{"formula": "gaseous Ru(allyl)(CO)⁻", "case": "singlet, anion of: (allyl)(carbonyl)ruthenium", "xc": "ωB97X-D3(BJ)", "remark": "a ground state's spin is unsure", "Hirshfeld charge on the Ru atom [e]": 0.04, "Hirshfeld charge on the allyl ligand [e]": -0.59, "Hirshfeld charge on the carbonyl ligand [e]": -0.44}
{"formula": "gaseous RuBr⁺", "case": "quintet, cation of: ruthenium monobromide", "xc": "ωB97X-D3(BJ)", "Hirshfeld charge on the Ru atom [e]": 0.91, "Hirshfeld charge on the Br atom [e]": 0.09, "Hirshfeld spin population on the Ru atom": 3.44, "Hirshfeld spin population on the Br atom": 0.56}
{"formula": "gaseous RuF2(CO)⁺", "case": "quartet, cation of: carbonyldifluororuthenium", "xc": "ωB97X-D3(BJ)", "Hirshfeld charge on the Ru atom [e]": 1.02, "Hirshfeld charge on each F atom [e]": -0.17, "Hirshfeld charge on the carbonyl ligand [e]": 0.32, "Hirshfeld spin population on the Ru atom": 2.42, "Hirshfeld spin population on each F atom": 0.27, "Hirshfeld spin population on the carbonyl ligand": 0.05}
{"formula": "gaseous Ru(chd)(CO)2", "case": "name: dicarbonyl(1,3-cyclohexadiene)ruthenium", "xc": "ωB97X-D3(BJ)", "Hirshfeld charge on the Ru atom [e]": 0.30, "Hirshfeld charge on the 1,3-cyclohexadiene ligand [e]": -0.12, "Hirshfeld charge on each carbonyl ligand [e]": -0.09}